Calculated properties

According to HSE06, Ta4Mo3Ir [Pmmm] (+0.8% isotropic strain within the (001) plane) has a volume per atom of 17 Å³ per atom.
According to HSE06, BaHSeI [P63mc] has a volume per atom of 36 Å³ per atom.
According to optB88-vdW, Ba2Ru3O8 [C2/m] has a N(E) within ~0.4 eV of EF of 0.667 states/eV per atom.
At the r²SCAN level, Hg3Zn3S4Se2 [P3m1] (uniaxial strain ε = -0.75% along [11-20]) shows a volume per atom of 24 Å³ per atom.
According to GGA-PBEsol, TaWCo6 [Pmm2] (+1% isotropic strain within the (001) plane) has a d_max from W to its first coordination shell of 2.571 Å and an out-of-plane strain ε⊥ for the (001) orientation of -0.819 %.
According to LDA, P2Se3 [P-3m1] has a volume per atom of 20 Å³ per atom.
At the HSE06 level, TiIr7 [Fm-3m] shows a volume per atom of 14 Å³ per atom.
According to GGA-PBEsol, CsKReBr6 [F-43m] (remark: not the ground state; without LO-TO splitting) has a top zone-centre optical mode of 214 1/cm.
At the MGGAC level, MgCd2ZnO4 [Pmm2] shows a CBM effective mass of 0.21 m₀.
At the GGA-PBEsol level, Mo3VS8 [Pmm2] shows a calculated E_gap of 0.0 eV.
According to r²SCAN, SiGe [P-6m2] (-1.5% isotropic strain within the (10-10) plane) has a CBM effective mass of 0.32 m₀.
At the DD-RSH-CAM level, Be2F3I [Cm] (uniaxial strain ε = +0.5% along [010]) shows a calculated E_gap of 8.5 eV.
According to rSCAN, Sr2ScTaO6 [P4/mmm] (uniaxial strain ε = +1% along [001]) has a calculated E_gap of 1.7 eV.
At the r²SCAN-L level, PtNi4Zn [Cmmm] (ferromagnetic (001) planes stacked antiferromagnetically) shows a N(E) within ~0.2 eV of EF of 1.599 states/eV per atom and a maximum spin magnetic moment on a single atom of 0.000 μ_B.
According to GGA-PBEsol, Nb3C4 [Immm] (in the Nb3B4 lattice) has a θD from elastic constants of 603.8 K.
At the GGA-PBEsol level, Ca4S3 [R-3m] shows a ΔEf of -1.9 eV atom⁻¹.
According to optB88-vdW, Ge2Bi2Te5 [P1] (P1 order with 61% unlike pairs) (remark: doubtful: it includes the strain energy of another functional's geometry) has a total energy with respect to the Cm-ordered phase of -0.523 meV per atom.
According to SCAN, CuPtCo2O4 [P2/m] has a N(E) within ~0.2 eV of EF of 0.273 states/eV per atom.
At the PBEsol+DMFT level, CrPt6Bi [P4/mmm] shows a long-time d-shell moment in the paramagnet (maximum over sites) of 3.909 μ_B and a maximum equal-time d-shell moment of 4.064 μ_B.
According to BLYP+D3, SrBi2O4 [C2/m] (-3% isotropic strain within the (100) plane) has a hole conductivity effective mass (directional harmonic mean) of 1.681 m₀.
At the r²SCAN level, PbSe (lead(II) selenide) [Pm-3m] (pressurized to 4 GPa) (remark: doubtful) shows a N(E) within ~0.2 eV of EF of 0.330 states/eV per atom.
According to LDA, RbNaPb2P2 [P3m1] has a CBM effective mass of 0.24 m₀.
At the r²SCAN level, CoIn2TiO6 [R3] shows a volume per atom of 11 Å³ per atom.
At the GGA-PBEsol level, Cs6RbKHg4P4 [Cm] (in the Cs6RbKAu4P4 lattice) shows a N(E) within ~0.4 eV of EF of 0.365 states/eV per atom.
At the PET-OMat-S (machine-learned potential) level, Ag2Ga2SSe3 [P1] (P1-type order, 58% pairs of dissimilar atoms) shows a VRH shear modulus G of 15.64 GPa, a modulus of elasticity (Hill average) of 42.25 GPa, a highest Γ-point phonon frequency of the simulation cell of 314.1 1/cm, a total energy with respect to the C2-ordered phase of 60.70 meV per atom, a Poisson's ratio (Hill) of 0.350 and a polycrystalline longitudinal elastic wave velocity vl of 3.628 km s⁻¹.
According to r²SCAN+D3(BJ), KOsOCl4 [C2/m] (+1.6% uniaxial deformation along [010], cell otherwise fixed) has a mean nearest-neighbor separation of 2.326 Å, a shortest bond length from O to its first coordination sphere of 1.883 Å and a d_max from O to its first coordination shell of 1.883 Å.
According to r²SCAN+D3(BJ), C4H20B4Br2N2O6 [P-1] (pressurized to 3 GPa) has a VRH shear modulus G of 10.73 GPa, a modulus of elasticity (Hill average) of 28.95 GPa and a Poisson's ratio (Hill) of 0.349.
At the HSE06 level, Hf4FeZn3 [P4/mmm] (ferromagnetic (001) planes stacked antiferromagnetically) shows a calculated E_gap of 0.0 eV.
According to r²SCAN, cubic Laves phase uranium dialuminide (remark: doubtful) has a volume per atom of 19 Å³ per atom.
According to evGW0@PBEsol, C14H4Se12 [P-1] (in the C14H4S12 lattice) has a calculated E_gap of 1.6 eV.
At the r²SCAN level, Sr2CaIrS6 [P21/c] shows a θD from elastic constants of 273.7 K.
At the r²SCAN level, In3As2Sb [P-3m1] (uniaxial strain ε = +1.2% along [0001]) shows an a-axis length of 4.049 Å, a unit-cell parameter c of 10.51 Å, a volumetric mass density of 6.856 g/cm^3, a mean nearest-neighbor separation of 2.862 Å, a shortest bond length from Sb to its first coordination sphere of 3.098 Å and a d_max from Sb to its first coordination shell of 3.098 Å.